Simulation summary

With HSE06, we obtain for triclinic BaSr3N4Cl2 (#1) (remark: doubtful: a missing or small moment may come from starting with too little spin, or none) a calculated band-gap energy of 0.00 eV.

Calculations on cubic YAlF6 (#225) with HSE06 yield a calculated band-gap energy of 9.55 eV.

Calculations on trigonal In5AlN4As2 (#156) with HSE06 yield a calculated band-gap energy of 0.00 eV.

Calculations on cubic Ba2GaNbO6 (#225) with evGW@r2SCAN yield a calculated band-gap energy of 5.54 eV.